Within GGA-PBEsol, LaNiIn (10-10) (P-62m, hexagonal) (12.8 Å film) is found to have a surface energy σ of 1.2 J m⁻².
HfCoAl (10-10) (P-62m, hexagonal) (11.8 Å film) was studied in DFT-LDA (remark: doubtful: it includes the strain energy of another functional's geometry), where its surface energy σ equals 2.7 J m⁻².
Within HSE, CaCuO2 (110) (Cmmm, orthorhombic) (18.9 Å film) (remark: doubtful: it includes the strain energy of another functional's geometry) is found to have a surface energy σ of 1.3 J m⁻².
Within r²SCAN, the (100) surface of YCo2AlC (Cmcm) (3.8 Å film) is found to have a surface energy σ of 2.0 J m⁻².